Computed values

aqueous cleavage of the Sn-O bond of Sn(CH3)(OH)2-OSn(OH)2CH3 (a cluster model of a tin-oxo resist) by H2PO4⁻, microsolvated by 3 extra waters, 1 mol/L etchant, metal binds the entering ligand first
functional: ωB97M-V/SMD//B3LYP-D4
remark: this method missed its lab check; in ωB97M-V/SMD it lies below a neighboring minimum, so is no barrier from that side; includes the metal's uptake of water; the metal may hold too few waters; forms with a further bridge, which can be much lower, were left out
Gibbs free energy of the second transition state (H transfer) relative to the separated reactants at 25 °C: -34.9 kJ/mol

the Σ33 (714)[11-2] symmetric tilt grain boundary in bcc Ta
functional: DFT-r2SCAN
nearest-neighbor Ta-Ta distance (shortest): 2.62 angstrom

reconstructed hydroxylated (0001) surface of hexagonal La2O3 with 2.5 of its OH groups per nm² replaced by chlorine, reaction OH(surface) + HCl(g) → Cl(surface) + H2O(g), 1.20 nm² supercell
functional: HSE06//r²SCAN+rVV10
remark: not checked against measurements
average reaction energy from zero to this coverage: -1.08 eV
ΔE_r averaged over the coverage interval starting at 0.8 nm⁻² and ending at this coverage: -0.93 eV

SiClCH3(ads) → CH3(ads) + SiCl(ads) on Si-terminated t-MoSi2(112)
functional: harmonic transition-state theory on r²SCAN+rVV10//rev-vdW-DF2
remark: the same calculation in rev-vdW-DF2 missed its lab check on barriers; the surface itself rearranges
base-10 logarithm of the per-site reverse rate constant in s⁻¹ at 300 °C and unit coverages: -0.3

gas-phase electron-impact dissociative ionization e + FCO → CO⁺ + F + 2e
functional: CCSD(T)//ωB97X-D3(BJ)
remark: not checked against measurements
thermochemical reaction threshold ΔE(0 K): 15.40 eV

gaseous SbHMe2, name: hydridodimethylantimony
functional: ωB97M-V//ωB97X-D3(BJ)
ΔE for cation relaxation from the neutral equilibrium structure: -0.52 eV

[Bi(OH)3(H2O)](aq), seesaw, S = 0
functional: B3LYP-D4/C-PCM with 12 explicit outer waters
mean Bi–O(hydroxido) bond length: 2.154 angstrom
Bi–water bond distance (avg.): 2.940 angstrom
number of H-bonds donated by the solute to the outer waters: 4
number of H-bonds accepted from outer-shell waters: 5

hole-induced peroxide defect (self-trapped holes, net charge +2) in amorphous In-Ga-Zn oxide of atomic ratio In:Ga:Zn = 3:2:1, within a few Å of an O atom contributing to the VBM, initially threefold coordinated by In (2.01, 2.04, 2.11 Å), electron chemical potential at the CBM, perfect film as reference
functional: DFT-r2SCAN
remark: a learned potential made the glass; not checked against measurements, and a related check on crystals missed; one site in one model
E_f (q = +2): 2.38 eV

RuAl (space group Pm-3m), free-standing 0.75 nm thick (100) film, 5 atomic layers, both faces Al-terminated, with 5.6 F atoms/nm² adsorbed in an ordered layer on the top face, 300 K, current along [011]
functional: RPBE on rescaled r²SCAN geometries
remark: not checked against measurements
Sharvin conductance per unit width: 5.91 G₀/nm
ballistic conductance per unit area: 0.606 ×10¹⁵ S/m²
ratio of ballistic conductance per cross-sectional area to that of the bulk: 0.457
relative conductivity σ/σ_bulk (constant-τ approximation, same τ for both): 0.447
ballistic conductance relative to the clean film along the same crystal direction: 1.31

cubic Cu (space group No. 225), substitutional Sc on the Cu site at the maximum of the generalized stacking fault energy (GSFE) curve for 1/6[11-2] slip on the (111) plane
functional: RPBE on r²SCAN geometries
remark: not checked against measurements
segregation energy at the site closest to the fault plane (negative = bound): -0.102 eV

2L MoSe2 (3R, AbA/BcB), vertical pressure P_z = 1 GPa, site labels in bottom-up order, uppercase anions
functional: HSE06 on r²SCAN+rVV10 geometries
remark: not checked against measurements
calculated energy band gap: 1.64 eV

isolated system of one neutral cobalt atom and one neutral rhodium atom, most stable electronic state found, E = 0 for the dissociated atoms
functional: scalar-relativistic MP2
remark: not checked against measurements
potential energy of interaction with the atoms 1.5 Å apart: 3.756 eV

cubic Al1 Mo3 (space group No. 223), Al–vacancy pair on the Mo sublattice
functional: DFT-r2SCAN
remark: this method missed its lab check on diffusion in compounds
defect formation energy (effective), E_f^eff, for the on-stoichiometry crystal at 300 °C: 3.95 eV

amorphous In-Ga-Zn-O (In:Ga:Zn = 1:3:6), O atom (bonded to 1 In and 2 Zn at 1.95 to 2.06 Å), undefected host, quenched structure no. 3
functional: HSE06 on r²SCAN geometries
remark: such values missed their lab check; a learned potential made the glass
¹⁷O quadrupolar coupling constant C_Q: 3.54 MHz

interstitial hydrogen in amorphous indium gallium zinc oxide (In:Ga:Zn = 1:3:2), mean of the samples
functional: DFT-HSE06
remark: a learned potential made the glass; not checked against measurements; the RPA puts such levels lower in energy; some of its traps are shallow in r2SCAN, and may ionise in a larger cell
energy of the conduction band minimum relative to the (+1/-1) transition level, between each charge state's most favourable site: -0.33 eV

gas-phase dissociative ionization e⁻ + Ta(tBu)Cl4 → Ta(tBu)Cl3 + Cl⁺ + 2 e⁻
functional: B2GP-PLYP-D3(BJ)//ωB97X-D3(BJ)
remark: not checked against measurements
thermochemical reaction threshold ΔE(0 K): 16.71 eV

stack of two identically oriented BN monolayers gliding from the Ab Bc to the Ab Ca arrangement, biaxially strained by +4%, stacking written from the bottom layer up, anion sites capitalized
functional: optB86b-vdW
remark: not checked against measurements; sensitive to the choice of valence shells
shear domain-wall energy per unit length in the FK model: 0.737 eV/nm
tensile domain-wall energy per unit length in the FK model: 1.108 eV/nm
width of a tensile domain wall in the Frenkel–Kontorova model: 9.33 nm

the Σ21 (111) twist grain boundary in fcc Al
functional: DFT-r2SCAN
remark: not checked against measurements
separation energy: 1.52 J/m²

amorphous HfO2 with 6.7 OH per nm², reaction [C4H9S]* + Hf(OtBu)4 → OtBu* + [C4H9S]Hf(OtBu)3 (Hf(OtBu)4 = tetrakis(tert-butoxo)hafnium) at a full inhibitor layer of butanethiol (bound by BuSH + OH* → C4H9S* + H2O; 3.3 per nm²), 1.19 nm² cell, gas at 10 Pa
functional: transition-state theory on r²SCAN+rVV10
remark: not checked against measurements; crowded by its periodic images; from a constrained structure, not a true saddle; one patch of a glass that a learned potential made; the separated products may be too high; with estimated vibrations
log10 of net reaction events per site per second at 150 °C, disregarding competing reactions: -17.8
log10 of net reaction events per site per second at 250 °C, disregarding competing reactions: -15.8
log10 of net reaction events per site per second at 350 °C, disregarding competing reactions: -14.5

gas-phase reaction Al(CH3CH(CH2)CH3)2(CH2CHCH2) → Al(CH3CH(CH2)CH3)(CH2CHCH2)(CH3) + CH3CHCH2
functional: ωB97M-V//PBE0-D3(BJ)
remark: not checked against measurements
molar reaction enthalpy at 298 K: 77.2 kJ/mol

amorphous In-Ga-Zn oxide (In:Ga:Zn = 2:1:1), In atom (bonded to 5 O; 2.56 Å from the defect) at interstitial H (charge -1; as a hydroxyl; nearest metals In at 2.5 Å, Zn at 2.5 Å, In at 2.6 Å, In at 2.6 Å and Zn at 2.7 Å)
functional: LAK on r²SCAN geometries
remark: such values missed their lab check, which had only other elements; a learned potential made the glass; metals trap two of the electrons, and in HSE06 such forms are almost never as stable as charge +1
¹¹⁵In NMR quadrupolar coupling parameter C_Q: -111 MHz

an isolated pair of neutral H and Pb atoms, lowest electronic state found, head-on collision, by centre-of-mass energy
functional: scalar-relativistic r²SCAN
remark: not checked against measurements
minimum interatomic separation R_min in a collision at 300 eV: 0.387 angstrom
minimum interatomic separation R_min in a collision at 1000 eV: 0.2305 angstrom
minimum interatomic separation R_min in a collision at 3000 eV: 0.1341 angstrom

reactant complex of the gas-phase reaction HfCpCl3 + cyclo[OSiH2OSiH2] → Hf(OSiH2OSiH2(cyclo[CHCHCHCHCH]))Cl3, singlet; second reactant: a molecular model of a siloxane ring of two Si; surface modeled: silica
functional: ωB97X-D3(BJ)
relative entropy at 298 K and 1 bar (vs. separated reactants): -180.5 J/(mol K)
length of the shorter additional bond between the reactants (Cl-Si): 2.96 angstrom
bond order (Mayer) of the shorter extra chlorine–silicon bond joining the two reactants: 0.17
Cl–Si bond length for the longer additional bond between the two reactants: 2.97 angstrom
Mayer BO (Cl-Si, longer additional reactant–reactant bond): 0.17
Hirshfeld fragment charge (first reactant): -0.05 e

CH3CHO adsorbed on the W(110) surface
functional: detailed balance with unit sticking on RPBE//rev-vdW-DF2
remark: the same calculation in rev-vdW-DF2 missed its lab check on binding energies
desorption rate constant at 200 °C, log10(k/s⁻¹): 5.2
desorption rate constant at 300 °C, log10(k/s⁻¹): 7.4
desorption rate constant at 400 °C, log10(k/s⁻¹): 8.9

amorphous Al2O3 film surface with an areal OH density of 7.2/nm², reaction OH* + pyrrole → NC4H4* + H2O, 1.11 nm² surface unit cell, gas-phase pressure of 10 Pa
functional: transition-state theory on r²SCAN+rVV10
remark: this method missed its lab check on sticking probabilities; includes a surface proton's move; one patch of a glass that a learned potential made; other bonds change too; the slab has a lower form
Arrhenius activation energy of the surface reaction starting from the adsorbed state at 250 °C: 0.90 eV
log10 of the prefactor of the reaction from the adsorbed state in s⁻¹ at 250 °C: 11.5
log10 of the forward rate constant from the adsorbed state (s⁻¹) at 250 °C: 2.8

O vacancy in Mo(110)/m-HfO2(010)/Mo(110), in the m-HfO2 dielectric, 9.6 Å from the terminating plane of the electrode at interface 2, first shell of 3 Hf, density per area 9.4×10¹³ cm⁻²
functional: DFT-r2SCAN
remark: one site in one model; not checked against measurements
E_f at the electrode's E_F (O2 molecule reference): 6.85 eV
energy change on transferring O from this site to an interstitial site within the gate metal (negative if favorable): 6.08 eV
energy to move O from this site to the nearer interface (negative if favorable): 1.93 eV

one Ta atom on free-standing monolayer 1H-NbS2 with two S vacancies, one in each face and as close as they can be
functional: RPBE on rev-vdW-DF2 geometries
remark: not checked against measurements
penetration barrier through the sheet from the most stable site: 1.56 eV

wurtzite AlN doped with 4.17% B on the cation sites, (0001) film, -2% biaxial strain, one Al46B2N48 SQS
functional: r²SCAN+rVV10
mean Z*_⊥(Al), perpendicular to c: 2.52 e
average Born effective charge of Al, ∥ c: 2.67 e
mean Z*_⊥(B), perpendicular to c: 2.34 e
average Born effective charge of B, ∥ c: 2.38 e
mean Z*_⊥(N), perpendicular to c: -2.52 e
average Born effective charge of N, ∥ c: -2.66 e

the gas-phase ion-pair formation e⁻ + Si(OMe)(OEt) → Si(OMe)⁺ + OEt⁻ + e⁻
functional: CCSD(T)//ωB97X-D3(BJ)
remark: not checked against measurements
thermochemical reaction threshold ΔE(0 K): 9.37 eV

α-cristobalite SiO2(101) with 4.9 Q³ silanols/nm², C atom (bonded to H, 2 C and Sc; C-C 1.42 to 1.43 Å, C-Sc 2.43 Å) of intact adsorbed ScCp3, surface coverage 0.61 nm⁻²
functional: HSE06 ΔSCF on r²SCAN+rVV10 geometries
remark: not checked against measurements; partly dissociated, with a bond stretched by over 18%
core-level C 1s binding-energy shift (relative to C bonded to H, 2 C and Sc in gaseous ScCp3): -1.17 eV

hydrogen-terminated silicon (111) with one Si-H bond per top-layer atom, etch step (*Si)SiHF2 + HCl(g) → *SiH + SiHClF2(g) (HCl breaking the last Si-Si back bond), cell area 1.15 nm²
functional: HSE06-D3(BJ)//r²SCAN+rVV10
remark: r2SCAN+rVV10 missed its lab check on barriers
activation energy E_a with respect to the adsorbed reactant state: 1.50 eV
saddle-point energy relative to the separated-reactant asymptote: 1.27 eV
reverse barrier from the adsorbed products: 2.19 eV

F atom transfer from adsorbed SiF2N(CH3)2 to the Si-terminated Mo3Si(110) surface, leaving SiFN(CH3)2*
functional: harmonic transition-state theory on optB88-vdW//rev-vdW-DF2
remark: the same calculation in rev-vdW-DF2 missed its lab check on barriers
log10 of the forward rate coefficient in s⁻¹ at 200 °C: 4.4
log10 of the forward rate coefficient in s⁻¹ at 300 °C: 5.9
log10 of the forward rate coefficient in s⁻¹ at 400 °C: 6.9
base-10 logarithm of the per-site reverse rate constant in s⁻¹ at 300 °C and unit coverages: 9.6